Computed values

When the Hg_In defect (site 1 of 2) in PtPd12In3 (space group P4/mmm, tetragonal) (1 of 6 replaced) is calculated with PET-OMat-S (machine-learned potential), the substitution energy E_sub is 1.4 eV.